Compound, Symmetry, System, Theory, E_vac − E_F [eV], observed
MnNi₂Si, -, "(110) slab, about 8 Å thick", vdW-DF-C09, 4.57, -
W₂MoSi₆(001), C222, 13.2 Å film, DFT-PBE, 4.26, -
rock-salt ZrN, Fm-3m, "(110) surface, 11.4 Å film", DFT-PBE, 2.83, ZrN (Fm-3m): work function 3.9 eV
Sn₃S₅Se, -, "I incorporated on the S sublattice (site 1 of 2) in a sheet, 5% I", DFT-PBE, 5.27, -
TiSi(100), Cmmm, 10.8 Å film, DFT-PBEsol, 3.90, -
BaPtSi₃(100), I4mm, 8.8 Å film, r2SCAN+rVV10, 3.66, -
tetragonal WSi2, I4/mmm, "(001) surface, 11.7 Å film", DFT-r2SCAN, 4.58, WSi2 (I4/mmm): work function 4.7 eV (300 K)
LaRu₂As₂(100), I4/mmm, 4.2 Å film, DFT-r2SCAN, 3.93, -
Pd2Al, Pnma, "(010) surface, 4.1 Å film", DFT-PBE, 4.66, -
Mn₃Ir, -, "(0001) slab, about 8 Å thick, with Mg for the outermost Mn", vdW-DF-cx, 3.81, -
ZrGe, Pnma, "(100) surface, 3.5 Å film", DFT-PBE, 3.19, -
Ti3Co2NiSi3, Amm2, "(110) surface, 3.5 Å film", DFT-PBE, 3.84, -